reaction of aqueous HF2⁻ with Si(SiH3)3-Br (a cluster model of Si after halogen etching) that breaks the Si-Br bond, with 4 extra explicit water molecules and 1 M etchant, via an associative route by r2SCAN-D4/SMD//B3LYP-D4 (remark: this method missed its lab check) => G(reactant complex) − G(separated reactants) at 25 °C 22.0 kJ/mol, ΔG of the adduct intermediate with respect to the separate reactants at 25 °C -6.4 kJ/mol, free energy of the product complex with respect to the isolated reactants at 25 °C -30.7 kJ/mol
4H-silicon carbide, vanadium atom occupying a Si lattice site adjacent to a C self-interstitial, polytype 4H, quasicubic (k) Si lattice site, defect charge 0, total spin 1/2, point group ≈ Cs by HSE => summed spin population Σρ(C) 0.12 electrons, summed spin population Σρ(Si) 0.11 electrons, summed spin population Σρ(V) 0.77 electrons
Na atom inserted into amorphous Ni50Zr50, initially placed in the largest voids and relaxed, averaged over sites by RPBE on r2SCAN geometries (remark: not checked against measurements; a learned potential made the glass) => solution energy with bulk sodium as the reference state 2.10 eV
octafluorocyclobutane adsorbed on bare β-Si3N4(0001), molecular adsorbate, areal density 0.67 nm⁻² by r2SCAN+rVV10 (remark: the surface is metastable, as it has a lower form; at best metastable, as a reacted form is lower in r2SCAN+rVV10) => shortest F(adsorbate)-Si(surface) bond length 1.95 Å, largest change in C-F bond length on adsorption 0.088 Å, largest Δd(C-C) on adsorption 0.010 Å
Ru(CO)5 adsorbed on Ru(0001) precovered with 7.5 H per nm², 1.59 nm² cell by optB88-vdW//rev-vdW-DF2 (remark: the same calculation in rev-vdW-DF2 missed its lab check on clean surfaces; a ligand is bound by another atom than usual; it may split as it lands) => adsorption energy E_ads (negative = bound) -4.12 eV
clean Ta(110) surface, surface Ta atom (bonded to H and 10 Ta, and to 2 B of the adsorbate; level with the adsorbate-free surface's top heavy atom; one of 2 alike) beside reacted B2H6 (split into 2 × BH2 (on Ta) and 2 × H (on Ta)), coverage = 0.81/nm2 by r2SCAN on r2SCAN+rVV10 geometries (remark: other products may be lower) => ground-state Bader charge of Ta 0.44 e, Q_Bader of Ta (final state, incl. core-hole charge) -0.31 e
BN in F-43m, O on N's site next to Si on B's site, charge 0, atom: B with 3 N at 1.53 to 1.75 Å and 1 Si at 2.05 Å, 2.1 Å from the defect by PBEsol ΔSCF on r2SCAN geometries (remark: such values missed their lab check, which had only other elements) => B 1s core-level shift relative to the perfect crystal -1.87 eV
reaction CoCp(CO)2* → Co(cyclo[CCHCHCHCH])(CO)2* + H* on Si-terminated CoSi2(111) precovered with 8.1 Cl per nm², in-plane cell area 1.49 nm² by optB88-vdW//rev-vdW-DF2 (remark: the same calculation in rev-vdW-DF2 missed its lab check on clean surfaces' barriers; the surface itself rearranges; the layer rearranges into a higher form than its reference, and a lower one may exist) => ETS − EIS, with the adsorbed reactant as initial state 2.49 eV, TS energy vs. gas-phase reactant 1.86 eV
HfZrO4 in Pc, Ta on Hf's site, polar orthorhombic phase, Hf and Zr in alternate (001) planes, charge 0, spin 1/2, about C1 symmetry, nucleus: Zr with 7 O at 2.04 to 2.26 Å, 3.46 Å from the atom with the most spin by DD-PBE0 on HSE06 geometries => Voronoi spin population of the atom 0.009 electrons
InAl3P4 in P-43m, Fe on In's site, an ordered alloy, in the growth that favours it most, with chemical potentials relative to the elements of -0.14 eV for Fe and 0 eV for In by r2SCAN with HSE06 band edges (remark: not converged with the cell's size; not checked against measurements) => formation energy in the +1 charge state with the Fermi level at the valence band maximum 1.47 eV
O-covered W(110) (0.50 ML, threefold sites, 2×1), Cl atom (bonded to 3 W of the surface) of reacted HfCl4 (split into Cl3Hf (on O and W) and Cl (on W)), coverage = 0.88/nm2 by RPBE ΔSCF on r2SCAN+rVV10 geometries (remark: not checked against measurements; other products may be lower) => Cl 2p3/2 BE shift (after adding the work function of the surface without adsorbates, reference: Cl attached to Hf in HfCl4 vapor) -1.84 eV
gas-phase addition RuO4 + SiCl(CH3)3 → RuO3(Si(CH3)3(O))Cl by transition-state theory with Eckart tunneling on ωB97M-V//ωB97X-D3(BJ) (remark: not checked against measurements; may be far slower at low pressure) => log10 rate constant (cm3 molecule-1 s-1, 100 °C, high-P limit) -34.5, log10 rate constant (cm3 molecule-1 s-1, 200 °C, high-P limit) -30.3, log10 rate constant (cm3 molecule-1 s-1, 300 °C, high-P limit) -27.4, log10 rate constant (cm3 molecule-1 s-1, 400 °C, high-P limit) -25.4
amorphous Ga-Zn oxide (Ga:Zn = 5:1), Ga atom (with a share of the trapped electrons; neighbours O at 1.78, 1.96 and 2.01 Å; nearest metal Ga at 2.38 Å; 3.2 Å from the defect) at interstitial H (charge -1; as a hydroxyl; nearest metals Ga at 2.4 Å, Ga at 2.5 Å, Ga at 2.9 Å, Ga at 3.0 Å and Ga at 3.2 Å) by LAK on r2SCAN geometries (remark: such values missed their lab check; a learned potential made the glass; metals trap two of the electrons; includes a lasting rearrangement of the glass) => quadrupole interaction constant C_Q of the ⁷¹Ga nucleus -42.4 MHz, EFG asymmetry parameter η 0.30
silicon, Pt_Si-S_Si complex, charge +1, spin 1/2, about C1 symmetry, nucleus: Pt with 3 Si at 2.33 to 2.35 Å and 1 S at 2.45 Å, part of the defect and with the most spin by r2SCAN on HSE06 geometries => Voronoi spin population of the atom 0.226 electrons
ferroelectric orthorhombic hafnium oxide, W_Hf defect, charge +1, spin 1/2, about C1 symmetry, nucleus: Hf with 7 O at 2.03 to 2.30 Å, 3.93 Å from the atom with the most spin by DD-PBE0 on HSE06 geometries (remark: the electron may be partly the host's own) => Voronoi spin population of the atom 0.005 electrons
aqueous oxidation of the Si-H bond of SiH2(CH3)-H (a cluster model of hydrogen-rich SiC or SiCO) by HO2⁻, 3 more waters included explicitly, 1 mol dm⁻³ etchant, oxidation proceeds stepwise by PBE0-D3(BJ)/SMD//B3LYP-D4 (remark: this method missed its lab check; the change with temperature is unreliable) => common logarithm of the transition-state theory (TST) rate per bond per second in 1 molar etchant at 80 °C 0.6
α-alumina in R-3c, Ni_i defect, charge -1, spin 1/2, about C1 symmetry, nucleus: Ni with 3 O at 1.97 to 2.22 Å and 4 Al at 2.18 to 2.28 Å, part of the defect and with the most spin by r2SCAN on HSE06 geometries (remark: not checked against measurements; this charge is never the stable one) => nickel-61 quadrupolar coupling constant CQ 24.7 MHz
GaSb (F-43m) with a substitutional sulfur concentration of 1.1×10²¹ cm⁻³ (6.25% of the antimony sublattice), regular array of uncharged dopant atoms, r2SCAN+rVV10-optimized cell of the undoped host, spin-orbit effects omitted by r²SCAN (remark: not checked against measurements) => energy shift of the top of the valence band on doping, with the cores of the host atoms lined up -0.160 eV, remaining spectral weight at the top of the valence band 91 %, sulfur character of the valence band edge 2.0 %, energy shift of the bottom of the conduction band on doping, with the cores of the host atoms lined up -0.474 eV, retained spectral weight at the conduction band minimum (CBM) 81 %, fraction of the conduction band edge state on sulfur 4.5 %
the reaction Ir(MeCp)(cod)* + O* → Ir(cyclo[CCH2CH2CHCHCH2CH2CH])(MeCp)* + OH* on Ir(111) precovered with 7.4 O per nm², 1.61 nm² cell, cod: 1,5-cyclooctadiene by optB88-vdW//rev-vdW-DF2 (remark: the same calculation in rev-vdW-DF2 missed its lab check on clean surfaces' barriers; it binds differently on the clean surface; the clean surface's cell may differ in width) => transition-state destabilization relative to the clean surface, both energies referenced to the gas (positive = less stable) 0.78 eV
one adsorbed Mg atom on an Ag(100) substrate by transition-state theory on r2SCAN+rVV10 (remark: this method missed its lab check on barriers; the prefactor is assumed, and may be tenfold off) => rate constant kex(25 °C) per path for exchange with a surface atom 240 s⁻¹, rate constant kex(100 °C) per path for exchange with a surface atom 29000 s⁻¹, rate constant kex(250 °C) per path for exchange with a surface atom 6.7e+06 s⁻¹, rate constant kex(400 °C) per path for exchange with a surface atom 1.4e+08 s⁻¹
aluminum nitride, Re_Al defect, M_tot = 5 μ_B at q = -1, M_tot = 4 μ_B at q = -2, metastable state at q = -2 by HSE (remark: such values missed their lab check) => 0 K emission peak width (FWHM) for capture of a VBM hole by the -2 charge state 0.44 eV
gaseous RuF(CO)4, name: tetracarbonylfluororuthenium by binary-encounter-Bethe (BEB) theory on G0W0 levels//ωB97X-D3(BJ) (remark: not checked against measurements) => Maxwellian-averaged ionization rate coefficient at an electron temperature of 2 eV 4e-16 m³/s, Maxwellian-averaged ionization rate coefficient at an electron temperature of 3 eV 2.9e-15 m³/s, Maxwellian-averaged ionization rate coefficient at an electron temperature of 5 eV 1.9e-14 m³/s, Maxwellian-averaged ionization rate coefficient at an electron temperature of 10 eV 1.1e-13 m³/s
splitting of the Ti–N bond of TiF3-NH2 (a molecular model of the oxidised surface of titanium nitride) on reaction with HF in water, 3 additional explicit waters, etchant concentration 1 mol/L, via initial coordination of the entering group to the metal by ωB97M-V/SMD//B3LYP-D4 (remark: this method missed its lab check; the change with temperature is unreliable; the metal has fewer neighbors than in many solids, so may react far more easily than its film; the metal may hold too few waters; ωB97M-V's barriers on metals are below measured ones) => largest free energy barrier at 80 °C measured from the reactants or any preceding minimum 63.8 kJ/mol, common logarithm of the transition-state theory (TST) rate per bond per second in 1 molar etchant at 80 °C 3.4
amorphous In-Ga-Zn oxide (In:Ga:Zn = 1:4:1), O atom (bonded to 2 Ga and 1 Zn at 1.83 to 1.98 Å), defect-free, quenched sample 8 by r2SCAN with semicore states (remark: such values missed their lab check; a learned potential made the glass) => ¹⁷O quadrupole coupling constant (C_Q) 5.36 MHz